DFT results

Crystal	Theory	Remark	Result
amorphous Al0.47Ca0.4Si0.13O1.36	DFT-r2SCAN	a learned potential made the glass	static dielectric constant 9.94
amorphous Sn0.64Al0.22Si0.09Zr0.05O1.89	r2SCAN+rVV10	a learned potential made the glass	density 5.648 g/cm³; modulus of elasticity 137 GPa; average cation coordination number 5.54; mean bond distance 2.000 Å; formation energy per atom -2.22 eV atom⁻¹
amorphous Si0.69Al0.16Ca0.15O1.77	r2SCAN+rVV10	a learned potential made the glass	density 2.461 g/cm³; modulus of elasticity 67.1 GPa; average cation coordination number 4.32; mean bond distance 1.813 Å; formation energy per atom -3.07 eV atom⁻¹
amorphous Hf0.57Si0.35Mg0.08O1.92	r2SCAN with HSE06's shift	a learned potential made the glass	calculated optical band gap (Tauc) 5.83 eV; refractive index (633 nm) 1.839
amorphous InSnOx (In:Sn = 59:41)	DFT-r2SCAN	a learned potential made the glass	static dielectric constant 16.0
amorphous Si0.36Al0.35Ti0.22P0.07O1.86	r2SCAN+rVV10	a learned potential made the glass	density 2.789 g/cm³; modulus of elasticity 83.2 GPa; average cation coordination number 4.30; mean bond distance 1.740 Å; formation energy per atom -3.05 eV atom⁻¹
amorphous Ga0.5Sn0.27W0.14Hf0.09O1.89	DFT-r2SCAN	a learned potential made the glass	static dielectric constant 12.9
amorphous Ge40Ga16Te44	r2SCAN+rVV10	a learned potential made the glass	density 5.467 g/cm³; modulus of elasticity 38.5 GPa; average coordination number 3.28; mean bond distance 2.634 Å; formation energy per atom -0.0335 eV atom⁻¹